Simulation summary

Task: estimate the DFT (r2SCAN) result for YScS3 (space group No. 62).
Answer: strongest IR peak position 243 cm^-1, integrated IR intensity (strongest peak) 754 km/mol, total IR intensity 3818 km/mol and maximum polar LO phonon wavenumber 408 cm^-1

Q: What does DFT (r2SCAN) give for NaP4N7 (space group No. 15) (at T = 600 K)?
A: The median group speed of heat-carrying modes in the direction of poorest heat conduction is 2.9 km s⁻¹ and the κ-weighted median phonon lifetime for transport along the least conductive direction is 6.9 ps.

Q: What does r2SCAN with spin–orbit coupling give for conduction electrons in LaBiF6 (space group No. 38)?
A: The absolute Seebeck coefficient S(T = 600 K) at doping level N = 1e+18 cm⁻³ is -682 uV/K, the absolute Seebeck coefficient S(T = 600 K) at doping level N = 1e+19 cm⁻³ is -484 uV/K, the absolute Seebeck coefficient S(T = 600 K) at doping level N = 1e+20 cm⁻³ is -288 uV/K and the absolute Seebeck coefficient S(T = 600 K) at doping level N = 1e+21 cm⁻³ is -116 uV/K.

Task: estimate the DFT (r2SCAN) result for Sm3Sb5O12 (space group No. 217).
Answer: first moment of the normalized samarium partial phonon density of states 138 cm^-1, first moment of the normalized antimony partial phonon density of states 166 cm^-1 and first moment of the normalized oxygen partial phonon density of states 401 cm^-1